VTl₂RbBr₆ [#148]; r²SCAN+U+rVV10; electron mass (in the ab plane) 9.8 m_e; electron mass (along c) 3.4 m_e
CaPd2Ag [P4/mmm]; DFT (r2SCAN); shear modulus 41.4 GPa; Young's modulus 109 GPa; Poisson ratio 0.31; density 8.44 g/cm³; hydrostatic bulk modulus 97.0 GPa; universal anisotropy index 0.53
Pd₆SrSi₆ [#72]; DFT (r2SCAN); volume 15.7 Å³ per atom
Fe3Co5 [Im-3m]; DFT (r2SCAN); colour CIELAB (L*) 77; colour CIELAB (a*) 0.00; colour CIELAB (b*) 0.00; colour CIELAB (C*) 0.00
CaPd(CO3)2 [R-3]; DFT (r2SCAN); shear modulus 36.9 GPa; Young's modulus 98.3 GPa; Poisson ratio 0.33; density 3.87 g/cm³; hydrostatic bulk modulus 92.9 GPa; universal anisotropy index 2.1
FeCaP₄O₁₂ [#15]; r²SCAN+U; formation energy -2.56 eV per atom
Ir₂CrTa [#123]; DFT (r2SCAN); interband ε2 (3 eV) 28; interband ε2 (5 eV) 13
Sn₄Au₄Ba [#12]; DFT (r2SCAN); electrons per atom (filled shells, Ba 5p) 6.0; band centre from the Fermi level (filled shells, Ba 5p) -13.92 eV; electrons per atom (filled shells, Au 5d) 9.7; band centre from the Fermi level (filled shells, Au 5d) -4.91 eV; electrons per atom (filled shells, Sn 5s) 1.7; band centre from the Fermi level (filled shells, Sn 5s) -7.18 eV
Ca6Tl5Sn [Cmmm]; DFT (r2SCAN); nearest neighbours (Ca–Tl) 3.29 Å; nearest neighbours (Ca–Sn) 3.32 Å
Nb₁₂Li₇O₂₄ [#2]; DFT (r2SCAN); log moment slope with log volume 0.19; hydrostatic bulk modulus 98.3 GPa
ScBeKS₃ [#63]; DFT (r2SCAN); energy above hull 11 meV/atom; cohesive energy 4.67 eV/atom; density 2.46 g/cm³
Mg6PtIn3 [Pnnm]; DFT (r2SCAN); unscreened plasma energy of free electrons 4.99 eV; least unscreened plasma energy over polarisations 4.46 eV; lowest plasmon 11.53 eV; plasmonic quality −ε1/ε2 at 633 nm 1.3; sunlight absorbed by an opaque piece 20 %; daylight through a 10 nm film 21 %
C₃₀H₃₄P₂S₂ [#1]; r²SCAN+rVV10; hole mass (along b) 2.9 m_e; hole mass (at 11° from a) 38 m_e
SnCrPtO₆ [#102]; DFT (r2SCAN); magnetisation 0.24 T
RhMnBaO₆ [#149]; DFT (r2SCAN); theoretical least direct gap 0.41 eV
Ca4CuIn3 [P4/mmm]; DFT (r2SCAN); electrons per atom (filled shells, Cu 3d) 9.9; band centre from the Fermi level (filled shells, Cu 3d) -2.54 eV; electrons per atom (filled shells, In 5s) 1.6; band centre from the Fermi level (filled shells, In 5s) -5.27 eV; electrons per atom (filled shells, In 5p) 2.8; band centre from the Fermi level (filled shells, In 5p) -1.57 eV